body-centered cubic columbium, Ti at a substitutional site (TiNb)
functional: PBEsol
remark: this method makes the host too soft in shear; a doubtful electronic state; this method missed its lab check
formation energy sensitivity to equibiaxial tensile strain in the (110) plane, ∂E_form/∂ε: 6 meV/%
strain derivative of the defect formation energy under uniaxial tension along [100]: 4 meV/%